intermetallic La3Pt2 (space group R-3, no. 148) by DFT-PBEsol -> near-Fermi-level density of states (DOS, window half-width ≈ 0.4 eV) 0.946 states/eV per atom
CsRbAg2F6 (space group P4/mmm), P4/mmm order with 33% unlike pairs by DFT-r2SCAN (remark: doubtful: the cells may differ in a second way, such as a distortion that only some of them made, so their differences needn't come from the stated change) -> near-Fermi-level density of states (DOS, window half-width ≈ 0.4 eV) 0.282 states/eV per atom, ΔE relative to the I422 configuration -0.521 meV atom⁻¹
yttrium lutetium ruthenium carbide (YLuRu6C4) (space group P6/mmm, no. 191), +2.25% isotropic strain within the (0001) plane by TPSS -> near-Fermi-level density of states (DOS, window half-width ≈ 0.4 eV) 0.468 states/eV per atom
manganese iron nickel phosphide (MnFeNi2P2) (space group Pmn21, no. 31) by DFT-PBEsol -> near-Fermi-level density of states (DOS, window half-width ≈ 0.4 eV) 0.710 states/eV per atom, near-EF spin polarization -50.44 %, largest atomic spin magnetic moment 1.984 Bohr magnetons